Simulation summary

We ran HSE06 with r²SCAN's spin-orbit shift on the YOBr/CdPSe3 vdW heterojunction and found that its calculated energy gap of CdPSe3 is 2.37 eV and its calculated energy gap of YOBr is 5.89 eV. When the GaTe/Mo0.75W0.25Te2 vdW heterojunction is calculated with HSE06 with r²SCAN's spin-orbit shift, the calculated energy gap of Mo0.75W0.25Te2 is 1.33 eV and the calculated energy gap of GaTe is 2.11 eV. We ran HSE06 with r²SCAN's spin-orbit shift on the BN/HgI2 vdW heterojunction and found that its calculated energy gap of HgI2 is 2.56 eV and its calculated energy gap of BN is 5.65 eV. We ran HSE06 with r²SCAN's spin-orbit shift on MoSe2 on SnS2 and found that its calculated energy gap of SnS2 is 2.46 eV and its calculated energy gap of MoSe2 is 1.79 eV. We ran HSE06 with r²SCAN's spin-orbit shift on the ScOBr/GeSe vdW heterojunction and found that its calculated energy gap of GeSe is 1.82 eV and its calculated energy gap of ScOBr is 4.83 eV. When the CdBr2/WTeS vdW heterojunction is calculated with HSE06 with r²SCAN's spin-orbit shift, the calculated energy gap of WTeS is 1.65 eV and the calculated energy gap of CdBr2 is 4.38 eV. We ran HSE06 with r²SCAN's spin-orbit shift on Cu2WS4 on HfNI and found that its calculated energy gap of HfNI is 1.37 eV and its calculated energy gap of Cu2WS4 is 2.48 eV. When MoSeS on WTeS is calculated with HSE06 with r²SCAN's spin-orbit shift, the calculated energy gap of WTeS is 1.65 eV and the calculated energy gap of MoSeS is 1.94 eV. When the PtTeSe/ZrNBr vdW heterojunction is calculated with HSE06 with r²SCAN's spin-orbit shift, the calculated energy gap of ZrNBr is 2.58 eV and the calculated energy gap of PtTeSe is 1.13 eV. We ran HSE06 with r²SCAN's spin-orbit shift on the SnO/MoS2 vdW heterojunction and found that its calculated energy gap of MoS2 is 2.07 eV and its calculated energy gap of SnO is 3.96 eV. When the GeS/ZrSeS vdW heterojunction is calculated with HSE06 with r²SCAN's spin-orbit shift, the calculated energy gap of ZrSeS is 1.38 eV and the calculated energy gap of GeS is 2.38 eV. We ran HSE06 with r²SCAN's spin-orbit shift on PtTeSe on MoSeS and found that its calculated energy gap of MoSeS is 1.94 eV and its calculated energy gap of PtTeSe is 1.13 eV.